r2SCAN run on RbK2LaCl6 (space group R3), +1.5% uniaxial strain along [0001] (remark: doubtful: two programs disagree under PBEsol) finished: c lattice constant = 20.66 Å
PBEsol run on orthorhombic NbVB2 (niobium vanadium boride) (space group Amm2) finished: DOS within ~0.2 eV of EF = 0.292 states/eV per atom, average band velocity magnitude at EF = 4.348 10⁵ m/s, Voigt–Reuss–Hill shear modulus = 217.1 GPa, modulus of elasticity (Hill average) = 517.0 GPa, Drude plasma energy ħω_p averaged over directions = 4.270 eV, product of resistivity and electron mean free path, averaged over directions = 13.53 10⁻¹⁶ Ω m²
PET-OMAD-S (machine-learned potential) run on hexagonal intermetallic Ba2CuZnSn2 (space group P-6m2) finished: volume = 29.9 Å^3/atom
PBEsol run on orthorhombic BaCdAl2Si (barium cadmium aluminum silicide) (space group Imm2) finished: theoretical band gap = 0.00 eV